Task: estimate the r2SCAN+rVV10 result for HfCp(NMe2)3 adsorbed on TiN(111), with a full layer of NH in the places of the next N (adsorbed as the whole molecule, 0.68 per square nanometre) (remark: an idealized termination).
Answer: nearest nonbonded approach of adsorbate H to surface H 2.00 Å, maximum change in Hf–C bond length upon adsorption -0.045 Å and maximum change in Hf–N bond length upon adsorption 0.021 Å

Q: What does r2SCAN+rVV10 give for neopentane adsorbed on hydroxylated α-Al2O3(0001), with 15.3 bridging OH per nm² (adsorbed as the whole molecule, 0.73 per square nanometre)?
A: The nearest nonbonded approach of adsorbate H to surface H is 1.99 Å.